First-principles data

r2SCAN meta-GGA run on monoclinic Fe2Pd7Cu2 [C2/m] finished: ΔH_f = -0.07 eV/atom
r2SCAN+rVV10 run on monoclinic Rb2Ag2PaSe4 [C2/m] finished: average electron effective mass = 4.60 m₀
HSE06 hybrid DFT run on KCuOsBr6 [P312] finished: calculated minimum direct band gap = 0.72 eV
r2SCAN meta-GGA run on YPtZn3 [Cmcm] finished: bare conduction-electron plasma energy E_p = 5.69 eV, minimum unscreened plasma energy over polarizations = 5.22 eV, lowest plasmon energy = 12.92 eV, Q_LSP (−ε′/ε″) at 633 nm = 1.3, solar absorptance of an opaque sample = 28 %, daylight transmittance of a 10 nm film = 40 %
r2SCAN meta-GGA run on SrPd2Al8 [C2/m] finished: maximum ρλ over the transport axes = 22.5 ×10⁻¹⁶ Ω m²
r2SCAN meta-GGA run on NASICON NaSn2(PO4)3 [R-3c] finished: average electron effective mass = 0.48 m₀
r2SCAN meta-GGA run on Sr3Mo2N6 [Imm2] finished: electron effective mass for density of states calculations = 1.7 m₀, effective DOS N_c (T = 300 K) = 5.5e+19 cm^-3, spacing of the two lowest CBs = 0.50 eV, effective mass of holes = 1.9 m₀, valence-band density-of-states effective mass = 4.6 m₀, N_v at 300 K = 2.5e+20 cm^-3
r2SCAN+U run on Sr2CoGe2O7 [P-421m] finished: electron effective mass for density of states calculations = 0.43 m₀, effective DOS N_c (T = 300 K) = 7.1e+18 cm^-3, energy offset of the next same-spin conduction band = 1.51 eV, effective mass of holes = 26 m₀, valence-band density-of-states effective mass = 15 m₀, N_v at 300 K = 1.5e+21 cm^-3